Simulation summary

* diamond cubic silicon in Fd-3m, #227, Ga_Si-Ga_Si associate, charge -1, spin 1/2, about D3d symmetry, nucleus: Si with 4 Si at 2.34 to 2.36 Å, 3.88 Å from the atom with the most spin, mean of 12 alike: DD-PBE0 on HSE06 geometries atomic spin population (Voronoi partitioning) 0.001 electrons